First-principles data

GaAl4Sb5 (space group Imm2), (100) surface, 6.5 Å film by HSE06 => ionization potential 5.29 eV
TiVO4 (space group Cmmm), (010) surface, 9.9 Å film by PBE => surface energy 0.36 J m⁻²
TiTaNbC3 (space group I4mm) by PBE => V/N 10.9 Å^3/atom
15R-ZnS (space group R3m), (11-20) surface, 3.8 Å film by PBEsol => mean distance to the closest neighbouring atom 2.236 Å, slab thickness between the outermost nuclei 2.237 Å, shortest nearest-neighbor distance 2.235 Å
tetragonal K₂Ag₂SeTe (space group P4mm, #99), V_K⁰ (next to 4 Ag, 4 Se and 1 Te), relative to the pure elements, supercell of 24 atoms by PBE (remark: doubtful: it includes the strain energy of another functional's geometry) => formation enthalpy 1.84 eV
trigonal copper indium selenophosphate (space group P3̄1c, #163) by PBE+D3(BJ) => E_f -0.19 eV/atom
monoclinic Ga₇AsSb₆ (space group Cm, #8), S_Sb (site 3 of 6), 1/18 substitution by PET-OMat-S (machine-learned potential) => ΔE_sub -0.31 eV
alpha-PbO2-type germanium oxide by PBEsol => E_f -1.73 eV/atom [experiment: GeO2 (hexagonal, P3121): formation enthalpy = -132.58 kcal/mol (298 K, fluorine bomb calorimetry)]
trigonal aluminium antimonide (space group P3m1, #156), Hᵢ⁰, +0.8% biaxial (0001) strain, 36-atom supercell, Al-rich conditions by PET-OMat-S (machine-learned potential) => formation enthalpy 1.01 eV
Ga2AlP3 (space group P3m1), (11-20) surface, 5.8 Å film by HSE06@PBE => E_vac − E_CBM 4.78 eV
rhombohedral InGaTeS (space group R3m, #160) by HSE06 => calculated E_gap 0.71 eV
rhombohedral Li₂TaNbO₆ (space group R3̄, #148) by SevenNet-0 (machine-learned potential) => minimum optical phonon frequency ω_min at the Γ point (imaginary modes negative) -105.9 cm⁻¹